Computed values

1. monoclinic MnTi7O16 (P2_1/m), (20-1)-oriented surface: the study of adsorption in HSE06+D4 (starting from r²SCAN's structures) H2O adsorption energy (HSE06+D4) -0.93 eV, NH3 adsorption energy (HSE06+D4) -1.49 eV, HSE06+D4 adsorption energy difference (H2O minus NH3) 0.57 eV
2. cubic MgO (Fm-3m), (100)-oriented surface: the study of adsorption in HSE06+D4 (starting from r²SCAN's structures) H2O adsorption energy (HSE06+D4) -0.57 eV
3. rhombohedral CaGe(BO3)2 (R-3c), (01-18)-oriented surface: the study of adsorption in HSE06+D4 (starting from r²SCAN's structures) H2O adsorption energy (HSE06+D4) -0.98 eV